DFT results

PBE run on Bi4AlCdSr2 (I-4m2), same cell size and shape as Sr2CdInBi4 finished: density of states within about 0.2 eV of the Fermi level = 0.270 states/eV per atom
r2SCAN run on Mn4Na4PAs3 (Pmm2), nonmagnetic calculation (remark: doubtful: it includes the strain energy of another functional's geometry) finished: energy relative to the ferromagnetic start = 563.6 meV per Mn atom